DFT-HSE06 predicts that YLu3Zn2In2 [I4mm] has a formation energy from the elements of -0.46 eV per atom.